Calculated properties

MoO(NH3)Cl2(ad) → MoO(HCl)(NH2)Cl(ad) step on the Mo/N termination of β-Mo2N(001) by rev-vdW-DF2 (remark: this method puts whole depositions too far uphill) => reaction energy E_rxn, non-interacting separate adsorbates 1.42 eV
porous organosilica glass (SiCOH) with Me/Si = 2/3 (simulation cell: Si27C18O45H54), one Ar atom, one amorphous cell, at the diffusion path's bottleneck, nearest atom 2.87 Å from its center in the gas-free matrix, minimum penetrant–matrix distance Ar–H 2.98 Å by PBE0-D3(BJ) on r2SCAN+rVV10 geometries (remark: not checked against measurements; the glass is a bond-switching model; the top is approximate, as no saddle converged) => permeation barrier (highest point on the lowest-barrier path through the glass, relative to the free gas) -0.11 eV, energy barrier for diffusion along the easiest path through the glass (highest point minus lowest-energy site) 0.05 eV
a free-standing (110) film of 4 cation layers cut from polar orthorhombic (Pca21) Hf0.5Zr0.5O2, polar axis c, Hf and Zr in alternate planes, bare by r2SCAN+rVV10 (remark: not checked against measurements; the k-mesh can miss a band edge) => bulk-referenced electron affinity (average of the two surfaces) 1.58 eV
(10-10) surface of fluorinated wurtzite-type ZnO, 11.9 F atoms/nm², reaction Zn* + 2 F* + CH3OH(g) → Zn vacancy + ZnF(OCH3)(g) + HF(g) at a top Zn atom (originally bonded to 4 F and 1 O), cell area 1.34 nm² by r2SCAN+rVV10 (remark: this method missed its lab check on which materials etch; the surface is metastable, as it has a lower form) => overall ΔE per removed atom 3.12 eV
amorphous InGaZnO4 capped with amorphous SiO2 (model no. 2), O atom (bonded to 1 Si at 1.63 Å, 1 Zn at 1.91 Å and 1 In at 2.18 Å; 0.9 Å into the amorphous InGaZnO4 from the interface) in a stack by r2SCAN ΔSCF on HSE06 geometries (remark: atoms' shifts narrowly missed their lab check; one small model of the interface) => O 1s chemical shift from the average binding energy in the bulk-like region of the amorphous InGaZnO4 1.17 eV
symmetric [1-100] tilt GB on the (1 1 -2 12) plane in hcp Ru by DFT (PBEsol) (remark: not checked against measurements) => W_sep 4.64 J/m²
tetragonal LaRu2Al2B (#123), geometry optimized at the r²SCAN level by LAK + Boltzmann transport with a constant relaxation time (remark: the same calculation in r2SCAN missed its lab check on Hall coefficients for a constant mean free path) => ordinary Hall coefficient R0 at 295 K in a weak field parallel to a (negative for electron-like carriers) 8.11 ×10⁻¹⁰ m³/C, low-field ordinary Hall coefficient RH at 295 K for B ∥ c 2.24 ×10⁻¹⁰ m³/C, orientationally averaged weak-field ordinary Hall coefficient at 295 K 6.16 ×10⁻¹⁰ m³/C
fcc Cu(111) / fluorite AuAl2(110) junction, written bottom/top, 14:3 surface unit cells matched, mismatch strain up to 1.5%, each crystal twisted by 4° from the previous one (close-packed rows) by r2SCAN meta-GGA (remark: an idealized interface) => Q_Bader/A of the lower Cu -3.2 e/nm², upper-AuAl2 net Bader charge per unit area 3.2 e/nm²
TiAl3 (I4/mmm), W on Ti's site by RPBE on r2SCAN geometries (remark: not checked against measurements) => W impurity formation energy, referenced to bulk W and bulk Ti 0.73 eV
zinc-blende GaP, As at the Ga position, neutral charge state by HSE06 hybrid DFT (remark: from a small supercell, whose images affect the defect strongly; the force constants are rough) => diagonal element of the isotropic on-site force-constant matrix of As 9.4 eV/Å²
amorphous HfO2 at zero adsorbate coverage, etch step *OH + *OH → *O + H2O(g) (H2O forming from OH and a neighbouring OH; once the site has reacted with 2 HCl), cell area 1.19 nm² by r2SCAN+rVV10 (remark: not checked against measurements; a better way to the gas may need less; one patch of a glass that a learned potential made; the initial surface may have a lower form) => Ea,overall (largest rise from any state to a later one, incl. desorption) 2.15 eV
the gas-phase dissociation SiF(OH)3 → Si(OH)3 + F by r2SCAN-D4//ωB97X-D3(BJ) (remark: not checked against measurements) => energy required to break the bond at T = 0 K 6.85 eV
reaction CoCp2* → Co(Cp)* + (Cp)* on Al/Co-terminated CoAl(110) by r2SCAN+rVV10//rev-vdW-DF2 (remark: the same calculation in rev-vdW-DF2 missed its lab check; the saddle has no imaginary mode on a rigid slab; the energy of spin polarization is rev-vdW-DF2's; DFT didn't follow the whole path; the slab's lower magnetic state isn't used) => transition-state energy relative to the gas-phase reactant -0.51 eV
SiHCl3* on W(110) by RPBE//rev-vdW-DF2 (remark: the same calculation in rev-vdW-DF2 missed its lab check; some starts fell apart, so it may be short-lived) => ΔE_ads (negative for stable adsorption) 0.60 eV, reaction energy to form it from the gases HCl, SiH4 and H2 -1.54 eV
amorphous InGaZnO4 of low density (5.53 g/cm³), O atom (neighbours Ga at 1.83 Å (which has 5 O), In at 2.11 Å (6 O), In at 2.13 Å (5 O)), defect-free, quenched sample 2 by r2SCAN meta-GGA (remark: not checked against measurements; a learned potential made the glass) => O 1s binding energy shift in the initial-state approximation, relative to the O mean in the pristine film -0.45 eV
sphalerite-type Al0.83Sc0.17N with La occupying 16.7% of the cation sublattice, zero stress, one Al32Sc8La8N48 special quasirandom structure (SQS) by r2SCAN+rVV10 => Al effective coordination number 3.9, mean bond length around Al 1.922 angstrom, Sc effective coordination number 4.0, mean bond length around Sc 2.078 angstrom, La effective coordination number 4.0, mean bond length around La 2.348 angstrom
Sb on Ga's site in free-standing monolayer GaSe by r2SCAN+rVV10 (remark: not checked against measurements) => formation energy of the neutral defect relative to solid Sb and solid Ga 2.56 eV
α-cristobalite SiO2(101) with 4.9 single Si-OH groups per nm², reaction O-H* + RuCpEt(CO)2 → O-Ru(C5H5)(CO)2* + C2H6 (first ligand exchange), surface supercell of 1.63 nm² by RPBE//r2SCAN+rVV10 (remark: not checked against measurements) => energy of adsorption before reaction, with negative values for bound states 0.26 eV, reaction energy after desorption of the gaseous product, relative to the separated reactants -0.16 eV, E_rxn at the most stable site found (separated products vs. separated reactants) -0.07 eV, reaction energy to the adsorbed product state, referenced to the separated reactants, before desorption 0.12 eV, desorption energy of the gaseous product -0.28 eV
gas-phase reaction PH2(OEt) → PH2 + OEt by ωB97M-V//PBE0-D3(BJ) (remark: not checked against measurements) => enthalpy of bond dissociation at 298 K 332.9 kJ/mol, reaction free energy at 298 K and 1 bar 279 kJ/mol, reaction free energy at 500 K and 1 bar 242 kJ/mol, reaction free energy at 700 K and 1 bar 205 kJ/mol
decomposition of surface-bound Al(CH3)Br2 to surface-bound AlBr2 and CH3 on aluminum-terminated Al3Ta(110) by harmonic transition-state theory on r2SCAN+rVV10//rev-vdW-DF2 (remark: the same calculation in rev-vdW-DF2 missed its lab check on barriers; no saddle, and the path may rise further) => log10 of the forward rate constant in s⁻¹ at 200 °C 6.7, log10 of the forward rate constant in s⁻¹ at 300 °C 8.0, log10 of the forward rate constant in s⁻¹ at 400 °C 8.7, log10 of the reverse rate constant in s⁻¹ at 300 °C, per site at unit coverages 13.1, log10 of the reaction probability per incident gas molecule at 300 °C 0.0
fcc Cu(111) dosed at random with Cl to 4.5 atoms/nm² and then annealed, configurational average (2 samples), supercell area A = 89 Å² by r2SCAN + Boltzmann transport (remark: this method missed its lab check) => degree of diffuse electron scattering, 1 - p (0 when purely specular) 0.584, thickness-normalised excess resistivity Δρ·d for one surface of a thick film 6.81 μΩ cm nm
BN (P63mc), slip by 1/3[-1-123] on (11-22), between atomic planes 0.82 Å apart by HSE06 on r2SCAN geometries (remark: not checked against measurements) => γus (normal and lateral relaxation) 6698 mJ/m²
gaseous Sn(HCOO)Cl by ωB97X-D3(BJ) => permanent electric dipole moment (μ) 2.72 D
gas-phase reaction [La(SMe)3]2 → 2 La(SMe)3 by ωB97M-V//PBE0-D3(BJ) (remark: not checked against measurements) => reaction enthalpy for dissociation at 298 K 277.0 kJ/mol, reaction free energy at 298 K and 1 bar 220 kJ/mol, reaction free energy at 500 K and 1 bar 180 kJ/mol, reaction free energy at 700 K and 1 bar 142 kJ/mol